Computed values

According to r2SCAN+rVV10, a surface O atom (bonded to Si, and to Si of the adsorbate; level with the adsorbate-free surface's top heavy atom) beside the adsorbed product of the step O-H* + SiH(NMe2)3 → O-Si(NMe2)3* + H2 on (101) face of alpha-cristobalite SiO2 carrying 4.9 hydroxyls per square nanometre as single silanols (at a coverage of 0.61/nm²) (remark: the product may have lower forms) has a d(O–Si) of 1.60 Å and an O–Si(ads) bond length of 1.64 Å.
At the r2SCAN+rVV10 level, a surface O atom (bonded to Si; accepting an H bond from N, accepting an H bond from O; level with the adsorbate-free surface's top heavy atom) beside reacted Sn(NMe2)4 (split into C6H19N3Sn (with H from the slab, on Si) and C2H6N (on Si)) on silicon (100) surface (2×1) whose dimers each carry one hydrogen atom and one OH group, with all the groups on the same side of the row (at a coverage of 0.85/nm²) (remark: other products may be lower) shows a d(O–Si) of 1.60 Å, an accepted H-bond length (H···acceptor, O donor) of 1.79 Å and an accepted H-bond length (H···acceptor, N donor) of 1.51 Å.
According to r2SCAN+rVV10, a surface O atom (bonded to Si, and to Mo of the adsorbate; level with the adsorbate-free surface's top heavy atom) beside the adsorbed product of the step O-H* + MoO2Cl2 → O-MoO2Cl* + HCl on OH-terminated 4H-SiC(0001) (one OH per surface Si atom) (at a coverage of 1.02/nm²) (remark: an idealized termination; the product may have lower forms) has a d(O–Si) of 1.62 Å and an O–Mo(ads) bond length of 1.92 Å.
According to HSE06 at r2SCAN's lattice, the oxygen-oxygen pair (O_i–O_i) in β-silicon nitride in #176 (C1 geometry, q = 0) (remark: further local modes may be missing) has a 2nd smallest bond length r(O–Si) at the defect centre of 1.601 Å, a minimum O-Si bond distance at the defect site of 1.576 Å and a nitrogen–nitrogen bond distance in the defect centre of 1.231 Å.